First-principles data

- HgCd₂S₂Se (P3m1): PET-OMat-S (machine-learned potential) volume 27.6 Å³/atom